Simulation summary

With r²SCAN, we obtain for La2PdAg3Sn4 in P-4m2 a mean Bader atomic volume of lanthanum of 24.9 Å^3, a mean Bader atomic volume of palladium of 22.7 Å^3, a mean Bader atomic volume of silver of 22.7 Å^3 and a mean Bader atomic volume of tin of 25.4 Å^3.
Calculations on V3Fe4Zn in R-3m with r²SCAN yield a mean Bader atomic volume of vanadium of 10.6 Å^3, a mean Bader atomic volume of iron of 14.0 Å^3 and a mean Bader atomic volume of zinc of 13.0 Å^3.
With r2SCAN+rVV10, we obtain for H6Si2O in P212121 a mean Bader atomic volume of hydrogen of 12.9 Å^3, a mean Bader atomic volume of silicon of 5.2 Å^3 and a mean Bader atomic volume of oxygen of 17.9 Å^3.
With r2SCAN+rVV10, we obtain for C16H15BrN2O2 in Cc a mean Bader atomic volume of carbon of 9.0 Å^3, a mean Bader atomic volume of hydrogen of 6.2 Å^3, a mean Bader atomic volume of oxygen of 17.5 Å^3, a mean Bader atomic volume of nitrogen of 13.5 Å^3 and a mean Bader atomic volume of bromine of 35.6 Å^3.